Computed values

A substitutional Au impurity at the Pd site in orthorhombic NiPdPtSc (No. 47) (substitution level 1/8) was studied in PBEsol+DMFT, where its highest long-lived on-site d-electron moment in the paramagnetic (PM) phase equals 0.314 μB and its largest instantaneous d-shell moment m_inst equals 1.012 μB.